Task: estimate the HSE06+SOC result for the junction between Ga0.8125In0.1875N and Ga0.9375In0.0625N on GaN(0001).
Answer: electron barrier from the first layer into the second 0.357 eV, calculated first layer's gap 2.39 eV and calculated second layer's gap 2.96 eV

Task: estimate the HSE06+SOC result for the junction between Ga0.9375Al0.0625Sb and Ga0.9375In0.0625Sb on GaSb(001).
Answer: electron barrier from the first layer into the second -0.0885 eV, hole barrier from the first layer into the second -0.0521 eV, calculated first layer's gap 0.640 eV and calculated second layer's gap 0.499 eV

Q: What does r2SCAN+rVV10 give for Zr3Al3C5(0001)/TiN(100)?
A: The work of separation is 2.17 J/m², the shortest distance across is 2.10 Å and the contact potential is 1.91 eV.

Task: estimate the r2SCAN+rVV10 result for SmRh(100)/ZrMo2(100).
Answer: work of separation 5.11 J/m², shortest distance across 2.47 Å and contact potential 0.730 eV